Simulation summary

[r2SCAN ΔSCF on r2SCAN+rVV10 geometries] clean Rh(111), F atom (bonded to 3 Rh of the surface; one of 2 alike) of reacted ClF3 (split into Cl (on Rh) and 3 × F (on Rh)), 1.01 nm⁻² coverage (remark: not checked against measurements; other products may be lower): core-level F 1s binding-energy shift (relative to F bonded to Cl in gaseous ClF3, the mean over its unlike such atoms, after adding the adsorbate-free surface's work function) = -5.41 eV, initial-state part of the F 1s shift (relative to F bonded to Cl in gaseous ClF3, the mean over its unlike such atoms, after adding the adsorbate-free surface's work function) = -1.70 eV, final-state (screening) part of the F 1s shift (relative to F bonded to Cl in gaseous ClF3, the mean over its unlike such atoms, after adding the adsorbate-free surface's work function) = -3.71 eV
[RPBE ΔSCF on r2SCAN+rVV10 geometries] clean Cu(111), F atom (bonded to 2 Cu of the surface) of intact adsorbed IF5, 1.14 nm⁻² coverage (remark: not checked against measurements; partly dissociated, with a bond stretched by over 18%): core-level F 1s binding-energy shift (relative to F bonded to I in gaseous IF5, 1.89 Å from its heavy neighbour, after adding the adsorbate-free surface's work function) = -5.03 eV
[PBEsol ΔSCF on r2SCAN+rVV10 geometries] clean TiN(100) surface, F atom (bonded to B, and to Ti of the surface; one of 2 alike) of intact adsorbed BF3, 0.86 nm⁻² coverage (remark: not checked against measurements): core-level F 1s binding-energy shift (relative to F bonded to B in gaseous BF3, after adding the adsorbate-free surface's work function) = -5.03 eV
[r2SCAN ΔSCF on r2SCAN+rVV10 geometries] Mo(110)-(2×1) with 0.5 ML of O in threefold hollow sites, F atom (in F3Si; bonded to Si; one of 3 alike) of reacted SiF4 (split into F3Si (on O) and F (on Mo)), 0.89 nm⁻² coverage (remark: not checked against measurements; other products may be lower): core-level F 1s binding-energy shift (relative to F bonded to Si in gaseous SiF4, after adding the adsorbate-free surface's work function) = -2.23 eV, initial-state part of the F 1s shift (relative to F bonded to Si in gaseous SiF4, after adding the adsorbate-free surface's work function) = -0.11 eV, final-state (screening) part of the F 1s shift (relative to F bonded to Si in gaseous SiF4, after adding the adsorbate-free surface's work function) = -2.12 eV
[HSE06 ΔSCF on r2SCAN geometries] anatase TiO2 (space group I41/amd), F on O's site next to a vacancy of Ti, charge -3, atom: F with 2 Ti at 1.96 to 1.97 Å, part of the defect (remark: such values missed their lab check, which had only other elements): core-level F 1s binding-energy shift (relative to F on O's site at charge +1) = -0.99 eV
[PBEsol ΔSCF on r2SCAN+rVV10 geometries] clean Ru(0001), F atom (bonded to C, and to Ru of the surface; F-C 1.41 Å, F-surface Ru 2.41 Å) of intact adsorbed hexafluorobutadiene, 0.99 nm⁻² coverage (remark: not checked against measurements): core-level F 1s binding-energy shift (relative to F bonded to C in gaseous C4F6, 1.35 Å from its heavy neighbour, after adding the adsorbate-free surface's work function) = -2.76 eV
[r2SCAN ΔSCF] cubic calcium fluoride, vacancy on the Ca sublattice complexed with the H interstitial, charge -1, atom: F with 3 Ca at 2.25 Å, 2.6 Å from the defect (remark: such values missed their lab check, which had only other elements): core-level F 1s binding-energy shift (relative to the perfect crystal) = -1.26 eV, initial-state part of the F 1s shift (relative to the perfect crystal) = -1.29 eV, final-state (screening) part of the F 1s shift (relative to the perfect crystal) = 0.03 eV
[PBEsol ΔSCF on r2SCAN geometries] cubic Y2O3 (space group Ia-3), F on O's site next to a vacancy of Y, charge -2, on the Y site with 6 O at 2.28 Å, atom: F with 3 Y at 2.26 to 2.40 Å and 2 O at 2.79 to 2.81 Å, part of the defect (remark: such values missed their lab check, which had only other elements): core-level F 1s binding-energy shift (relative to F on O's site at charge +1) = -1.32 eV
[RPBE ΔSCF on r2SCAN+rVV10 geometries] pristine C54 TiSi₂(001), F atom (bonded to Ti of the surface) of reacted WF6 (split into F4W (on Si and Ti), F (on Si and Ti) and F (on Ti)), 0.64 nm⁻² coverage (remark: not checked against measurements; the thin slab distorts; the surface is metastable, as it has a lower form; other products may be lower): core-level F 1s binding-energy shift (relative to F bonded to W in gaseous WF6, after adding the adsorbate-free surface's work function) = -5.83 eV
[PBEsol ΔSCF on r2SCAN geometries] monoclinic ZrO2 (space group P21/c), interstitial F, charge -1, atom: F with 3 Zr at 2.18 to 2.44 Å and 6 O at 2.28 to 2.62 Å, part of the defect (remark: such values missed their lab check, which had only other elements): core-level F 1s binding-energy shift (relative to F on O's site at charge +1) = -1.86 eV
[PBEsol ΔSCF on r2SCAN+rVV10 geometries] a-Si₃N₄ with 4.3 NH₂/nm² and 4.3 NH/nm², F atom (bonded to Si of the surface) of reacted MoF6 (split into F5Mo (on N) and F (on Si)), 0.86 nm⁻² coverage (remark: not checked against measurements; one small patch, and a learned potential made the glass; the surface is metastable, as it has a lower form; other products may be lower): core-level F 1s binding-energy shift (relative to F bonded to Mo in gaseous MoF6) = -2.91 eV
[r2SCAN ΔSCF on r2SCAN+rVV10 geometries] Si(100)-(2×1):H,OH with one of each on every dimer and all OH along the same edge of the row, F atom (in C5H2F6O2; bonded to C; one of 6 alike) of reacted hexafluoroacetylacetone (enol) (inserted into a surface Si-Si bond), 0.85 nm⁻² coverage (remark: not checked against measurements; other products may be lower): core-level F 1s binding-energy shift (relative to F bonded to C in gaseous Hhfac, 1.34 Å from its heavy neighbour) = -2.29 eV, initial-state part of the F 1s shift (relative to F bonded to C in gaseous Hhfac, 1.34 Å from its heavy neighbour) = -0.85 eV, final-state (screening) part of the F 1s shift (relative to F bonded to C in gaseous Hhfac, 1.34 Å from its heavy neighbour) = -1.44 eV
[HSE06 ΔSCF on r2SCAN+rVV10 geometries] dried amorphous SiO2, with strained, exposed Si and 1.4 free OH per nm², F atom (bonded to Si of the surface) of reacted XeF2 (split into FXe (on O) and F (on Si)), coverage 0.69 per nm² (remark: not checked against measurements; one small patch, and a learned potential made the glass; the surface is metastable, as it has a lower form; other products may be lower): core-level F 1s binding-energy shift (relative to F bonded to Xe in gaseous XeF2) = 1.53 eV
[PBEsol ΔSCF on r2SCAN+rVV10 geometries] NiSi(010) (clean surface, Pnma indexing, b = shortest axis), F atom (bonded to Mo, and to Si of the surface; one of 2 alike) of intact adsorbed MoF6, 0.89 nm⁻² coverage (remark: not checked against measurements; the thin slab distorts; the surface is metastable, as it has a lower form; partly dissociated, with a bond stretched by over 18%; at best metastable, as a reacted form is lower): core-level F 1s binding-energy shift (relative to F bonded to Mo in gaseous MoF6, after adding the adsorbate-free surface's work function) = -2.36 eV
[RPBE ΔSCF on r2SCAN+rVV10 geometries] Ir(111) slab with a p(2×2) array of O adatoms in threefold fcc positions (¼ monolayer), F atom (in CF; bonded to C) of reacted CF2 (split into CF (on Ir and O) and F (on Ir)), 0.98 nm⁻² coverage (remark: not checked against measurements; other products may be lower): core-level F 1s binding-energy shift (relative to F bonded to C in gaseous CF2, after adding the adsorbate-free surface's work function) = -3.84 eV
[r2SCAN ΔSCF on r2SCAN+rVV10 geometries] amorphous HfO₂ surface at a coverage of 6.7 OH per nm², F atom (bonded to C, and to Hf of the surface) of intact adsorbed CHF3, 0.84 nm⁻² coverage (remark: not checked against measurements; one small patch, and a learned potential made the glass): core-level F 1s binding-energy shift (relative to F bonded to C in gaseous CHF3) = -1.42 eV, initial-state part of the F 1s shift (relative to F bonded to C in gaseous CHF3) = 0.30 eV, final-state (screening) part of the F 1s shift (relative to F bonded to C in gaseous CHF3) = -1.72 eV